Computed values

## Ca2In [Cmcm]
DFT-r2SCAN results
relative energy vs. the P-62m polymorph: 96.66 meV atom⁻¹